InVC2 (P63mc) by PBE → E_f 0.64 eV/atom
NbSi₂Ta (Pmm2), at 2.5 GPa by PBE → electronic density of states near the Fermi level (within about 0.4 eV) 0.477 states/eV per atom